Simulation summary

| compound | space group | case | method | theoretical energy gap [eV] |
|---|---|---|---|---|
| Ga2Al2P3Sb | R3m | +6.75% shear strain between [0001] and [1-100] | evGW@r²SCAN | 1.20 |
| Co3PtN | Pm-3m | - | OFR2 | 0.00 |